| Crystal | Case | Method | Remark | Result |
|---|---|---|---|---|
| gas-phase reaction CH3N(CH3)CCH → CH3NCCH + CH3 | - | ωB97M-V//PBE0-D3(BJ) | - | reaction enthalpy at 298 K 281.0 kJ/mol |
| amorphous InGaZnO4 | Zn atom (bonded to 4 O at 1.91 to 2.03 Å), non-defective cell, melt-quench realization 3 | r2SCAN | such values missed their lab check; a learned potential made the glass | quadrupole coupling C_Q of ⁶⁷Zn 17.1 MHz; field-gradient asymmetry η 0.76 |
| the reaction Rh(EtCp)(chd)* → Rh(cyclo[CH2CHCHCHCHCH])(EtCp)* + H* on Rh(211) | chd: 1,3-cyclohexadiene | r2SCAN+rVV10//rev-vdW-DF2 | the same calculation in rev-vdW-DF2 missed its lab check; the slab's lower magnetic state isn't used; further bonds break past the saddle | activation barrier from the adsorbed reactant 0.56 eV; energy of the transition state relative to the gas-phase reactant -3.68 eV |
| Al atom inserted into amorphous Sc2O3 | cell average, taking the minimum-energy configuration from each cell | PBEsol on r2SCAN geometries | not checked against measurements; a learned potential made the glass; charge or spin leaves the guest in some cells; a charge between them is left out, as it didn't stay on the guest | transition level above valence band (+3/+1) 3.21 eV |
| InAs(110) clean surface | reaction HfCl4 → HfCl3* + Cl* (dissociative adsorption), A = 1.57 nm² per surface cell | RPBE//r2SCAN+rVV10 | not checked against measurements | adsorption energy before reaction (negative if bound) 0.13 eV; reaction energy (from the separated reactants to the product) 0.50 eV |
| 2-atom Rh cluster on bare NiSi(010), in the setting Pnma, whose b is the shortest axis | lowest-energy motif found, surface reactions not excluded | RPBE | the same calculation in r2SCAN+rVV10 missed its lab check; may include a change of the surface itself; it reacts with the surface, and a lower structure may well be missing; the thin slab distorts; the surface is metastable, as it has a lower form | binding energy per atom against isolated adatoms (positive if bound) 0.00 eV; energy per atom relative to the bulk metal -1.04 eV; binding energy per atom against free atoms (positive if bound) 6.03 eV |
| PHI + H⁻ channel of DEA to gaseous PH2I | - | PBE0-D3(BJ)//ωB97X-D3(BJ) | not checked against measurements | thermochemical threshold energy at 0 K 2.53 eV |
| (001) superlattice composed of the perovskites SrTiO3 and SrHfO3 | alternating layers 1 and 1 cation planes thick, mechanically free | LDA | not checked against measurements | energy relative to 0.5 perovskite SrTiO3 + 0.5 perovskite SrHfO3 67.8 meV per formula unit |